Computed values

At the DFT-PBEsol level, tetragonal BaRuPF (space group P4/nmm, #129) (+1% uniaxial strain along [100]) shows a volume of 19.0 Å³ per atom.